Crystal & Symmetry & Theory & Volume [Å³/atom] \\
\hline
AlBi₃O₆ & Cmc2₁ & DFT-r2SCAN & 15.0 \\